Calculated properties

## Cs₂I₆O₁₈Ti (R3̄, #148)
r2SCAN results
bulk modulus: 26 GPa

## C₂H₆N₂S (P1̄, #2)
r2SCAN+rVV10 results
bulk modulus: 12 GPa

## Al₂BaFeGa (P4/mmm, #123)
r2SCAN results
bulk modulus: 59 GPa

## Co₃NiRh₄ (I4/mmm, #139)
r2SCAN results
bulk modulus: 221 GPa

## O₂₄P₆SbTi₃V₂ (R3, #146)
r2SCAN+U results
bulk modulus: 110 GPa

## CoCuHfSn (F4̄3m, #216)
r2SCAN results
bulk modulus: 151 GPa

## CaO₉Ru₂Sr₃ (P2₁/c, #14)
r2SCAN results
bulk modulus: 138 GPa

## NbRhPtCu (I-4m2)
r2SCAN results
bulk modulus: 244 GPa

## BaIn₆Ni (P4/mmm, #123)
r2SCAN results
bulk modulus: 53 GPa

## MnO₁₂Sc₆ (R3̄, #148)
r2SCAN+U results
bulk modulus: 189 GPa

## Ta3P6TeO24 (R3)
r2SCAN results
bulk modulus: 52 GPa

## Zr3Zn2O (P4132)
r2SCAN results
bulk modulus: 134 GPa

## InPt₂Sn₂ (P6₃/mmc, #194)
r2SCAN results
bulk modulus: 118 GPa

## As₂LaO₆Rb₃ (P3̄m1, #164)
r2SCAN results
bulk modulus: 40 GPa

## Mg₃RhSc₄ (P4/mmm, #123)
r2SCAN results
bulk modulus: 58 GPa

## Cu₄NiSc (F4̄3m, #216)
r2SCAN results
bulk modulus: 145 GPa